Calculated properties

We ran r²SCAN+D3(BJ) on SnCdO2 (space group P21/m) (on the lattice of SnZnO2) and found that its electron band mass is 0.29 m_0.
We ran PBE+D3(BJ) on tetragonal MgGeO$_{2}$ (space group P4mm) and found that its electron band mass is 0.76 m_0.